Calculated properties

Within HSE06 ΔSCF on r2SCAN geometries, the Cu–vacancy complex (Cu_Ga–V_As) in GaAs (charge +1, atom: Cu with 3 As at 2.30 Å, part of the defect) (remark: such values missed their lab check, which had only other elements; one k-point can split like atoms by about 0.3 eV) is found to have a Cu 2p BE shift referenced to the copper-on-gallium defect with charge -2 of 0.93 eV.